ωB97X-D3(BJ) predicts that gaseous SeF6 (name: selenium hexafluoride) has a Se-F distance (center to ligand) of 1.691 Å, a smallest F-Se-F angle of 90 degrees and a largest F-Se-F angle of 180 degrees.